First-principles data

## Mo(110) with O occupying threefold hollows at half-monolayer coverage, (2×1), band of the umbrella of CH3 bonded to Si (3 modes per cell) at the reacting site after the step SiMe3(NMe2) → SiMe3* + NMe2*, lateral cell size 1.1 nm²
rev-vdW-DF2 results
remark: such values missed their lab check in r2SCAN+rVV10; the product may have lower forms
intensity-weighted mean harmonic frequency: 1242 cm⁻¹

## GaN(10-10), with one NH2 on each top Ga and one H on each top N, band of the Ga-N stretch of NH bonded to Ga and Hf (mixed with the Ga-N stretch of NH2 bonded to Ga and Hf; one mode per cell) at the reacting site after the step N-H* + HfCl4 → N-HfCl3* + HCl, 1.0 nm² cell
r²SCAN+rVV10 results
remark: the product may have lower forms
harmonic frequency: 506 cm⁻¹
harmonic band position after H → D exchange: 479 cm⁻¹

## hydroxylated α-Al2O3(0001), with 15.3 bridging OH per nm², band of the bend of OH bonded to two Al and Ti (mixed with the bend of OH bonded to two Al; the 4th highest in wavenumber of 4 such; one mode per cell) at the reacting site after the step O-SiMe3* + TiCl4 → O-TiCl3* + SiMe3Cl (earlier: SiMe3(NMe2) binds at O-H and loses NMe2 as HNMe2), 1.4 nm² cell
rev-vdW-DF2 results
remark: such values missed their lab check in r2SCAN+rVV10; the product may have lower forms
harmonic frequency: 854 cm⁻¹

## Ru(0001) with a (2×2) O adlayer at quarter-monolayer coverage in hcp hollows, band of the Pt-C stretch of CH3 bonded to Pt (one mode per cell) at the reacting site after the step Pt(MeCp)Me3 → Pt(MeCp)Me2* + Me*, lateral cell size 1.0 nm²
rev-vdW-DF2 results
remark: such values missed their lab check in r2SCAN+rVV10; the product may have lower forms
harmonic frequency: 512 cm⁻¹

## Si(110) surface with all other sites capped by H, band of the bend of SiH bonded to Ge and two Si (2 modes per cell) at the reacting site after the step Br* + H* → HBr(g) (at two bonded surface atoms (Ge-Br and Ge-H)), lateral cell size 1.3 nm²
GGA-PBEsol results
remark: the product may have lower forms
intensity-weighted mean harmonic frequency: 578 cm⁻¹

## Hf1 O4 Zr1 [Pc, No. 7], pair made of a C-on-O substitution and a Sc-on-Hf substitution, polar orthorhombic phase, Hf and Zr in alternate (001) planes, charge +2, at a 3-fold site of O, C1 symmetry, local vibrational mode: the 2nd highest of 2, mainly a stretch of O-C
PBEsol at r²SCAN's lattice results
remark: its lab check passed, but had no case like this
harmonic vibrational frequency: 915 cm⁻¹

## α-cristobalite SiO2(101) with 4.9 single silanols per nm², gain peak (mostly the O-H stretch of hydrogen-bonded OH bonded to Si) in the infrared difference spectrum (after less before, reacting groups only, field normal to the surface, 20 cm-1 line width) of the step O-MoCl4* + N2H4 → O-MoCl3(NHNH2)* + HCl (earlier: MoCl5 binds at O-H and loses Cl as HCl), 1.6 nm² cell
r²SCAN+rVV10 results
remark: such values missed their lab check in r2SCAN+rVV10; the product may have lower forms
harmonic frequency: 3584 cm⁻¹

## aminated monoclinic HfO2(001) covered with bridging NH2 (3.8 per nm²) and bridging OH (3.8 per nm²), band of the twist of NH2 bonded to two Hf (mixed with the wag of NH2 bonded to two Hf; one mode per cell) at the reacting site before the step N-H* + SiMe3(NMe2) → N-SiMe3* + HNMe2, lateral cell size 1.1 nm²
rev-vdW-DF2 results
remark: such values missed their lab check in r2SCAN+rVV10; less sure, as it couples to atoms that were held
harmonic frequency: 668 cm⁻¹

## amorphous InGaZnO4 with 6.9 OH/nm², band of the Ga-O stretch of O bonded to Ga and Zn (mixed with the motion of the slab's own bonds; Zn-O stretch of O bonded to Ga and Zn; one mode per cell) at the reacting site after the step O-H* + O-ZnEt* → (O)2Zn* + C2H6 (earlier: ZnEt2 binds at O-H and loses Et as C2H6), lateral cell size 1.2 nm²
rev-vdW-DF2 results
remark: such values missed their lab check in r2SCAN+rVV10; one small patch, and a learned potential made the glass; the product may have lower forms
harmonic frequency: 597 cm⁻¹

## bare Ir(111), band of the bend of CH bonded to two C and Ir (the 5th highest in wavenumber of 5 such; 3 modes per cell) at the reacting site after the step RuCp2 → Ru(C5H5)* + C5H5*, 1.0 nm² cell
rev-vdW-DF2 results
remark: such values missed their lab check in r2SCAN+rVV10; the product may have lower forms
intensity-weighted mean harmonic frequency: 807 cm⁻¹

## 3C-SiC, pair made of an Al-on-Si substitution and H in an interstitial position, 3C polytype, charge 0, Cs symmetry, local vibrational mode: the 3rd highest of 3, a bend or wag of H across its bond to C, in a phonon gap
PBEsol at r²SCAN's lattice results
remark: its lab check passed, but had no case like this
harmonic vibrational frequency: 665 cm⁻¹

## Mg1 O1, pair made of a Ga-on-Mg substitution and H in an interstitial position, charge 0, C3v symmetry, local vibrational mode: the highest of 2, mainly a stretch of Ga-H
RPBE at r²SCAN's lattice results
harmonic vibrational frequency: 2211 cm⁻¹

## β-Si3N4(0001) functionalized with NH2 at 6.0/nm² and NH at 6.0/nm², band of the bend of NH bonded to Hf and Si (one mode per cell) at the reacting site after the step N-H* + N-HfCl3* → (N)2HfCl2* + HCl (earlier: HfCl4 binds at N-H and loses Cl as HCl), lateral cell size 1.5 nm²
rev-vdW-DF2 results
remark: such values missed their lab check in r2SCAN+rVV10; the product may have lower forms
harmonic frequency: 1034 cm⁻¹

## Si0.5Ge0.5(100), with OH on each dimer's Si and H on its Ge, on alternate sides of the row, band of the O-H stretch of OH bonded to Si (3 modes per cell) at the reacting site before the step O-H* + MoO2Cl2 → O-MoO2Cl* + HCl, lateral cell size 1.2 nm²
GGA-PBEsol results
remark: one random arrangement of the alloy
intensity-weighted mean harmonic frequency: 3692 cm⁻¹

## AlN(10-10) passivated with one NH2 group on every outermost Al and one H atom on every outermost N, band of the antisymmetric N-C stretch of CH3 bonded to N (mixed with the rock of CH3 bonded to N; the lower in wavenumber of 2 such; one mode per cell) at the reacting site after the step N-H* + Hf(NMe2)4 → N-Hf(NMe2)3* + HNMe2, lateral cell size 0.9 nm²
r²SCAN+rVV10 results
remark: noisy force constants; the product may have lower forms
harmonic frequency: 1127 cm⁻¹

## bare Rh(111), band of the symmetric C-H stretch of CH3 bonded to Al (one mode per cell) at the reacting site after the step AlMe3 → AlMe2* + Me*, 1.0 nm² cell
r²SCAN+rVV10 results
remark: such values missed their lab check in r2SCAN+rVV10; the product may have lower forms
harmonic frequency: 3007 cm⁻¹
anharmonic wavenumber estimated from a Morse potential: 2879 cm⁻¹
harmonic band position after H → D exchange: 2157 cm⁻¹

## monoclinic Ga2O3, pair made of a N-on-O substitution and a S-on-O substitution, charge +3, at a 3-fold site of O, C1 symmetry, local vibrational mode: the only one, shared by the defect's N and S
PBEsol at r²SCAN's lattice results
remark: its lab check passed, but had no case like this
harmonic vibrational frequency (80-site supercell, single k-point): 877 cm⁻¹

## monoclinic ZrO2 [P2_1/c, No. 14], pair made of a Si-on-Zr substitution and a Ta-on-Zr substitution, charge +1, C1 symmetry, local vibrational mode: the highest of 2, mainly a stretch of O-Si
PBEsol at r²SCAN's lattice results
remark: its lab check passed, but had no case like this
harmonic vibrational frequency: 906 cm⁻¹

## zinc-blende GaAs [F-43m], Be on Ga's site next to interstitial Li, charge 0, C3v symmetry, local vibrational mode: the highest of 4
PBEsol at r²SCAN's lattice results
remark: may depend on the cell's size and k-points
harmonic vibrational frequency: 566 cm⁻¹

## Ge(001)-(2×1):H surface (termination intact outside the sites involved), band of the rock of GeH3 bonded to Ge (4 modes per cell) at the reacting site after the step Ge2H6(g) → GeH3* + GeH3* (at the two atoms of one dimer (bare Ge and bare Ge)), lateral cell size 2.6 nm²
rev-vdW-DF2 results
remark: the product may have lower forms
intensity-weighted mean harmonic frequency: 430 cm⁻¹

## bare TiN(100), band of the antisymmetric Ti-N stretch of N bonded to Mo and five Ti (mixed with the N-Mo stretch of Mo bonded to Cl, N and two O; the higher in wavenumber of 2 such; one mode per cell) at the reacting site after the step MoO2Cl2 → MoO2Cl* + Cl*, 1.2 nm² cell
r²SCAN+rVV10 results
remark: such values missed their lab check in r2SCAN+rVV10; the product may have lower forms
harmonic frequency: 613 cm⁻¹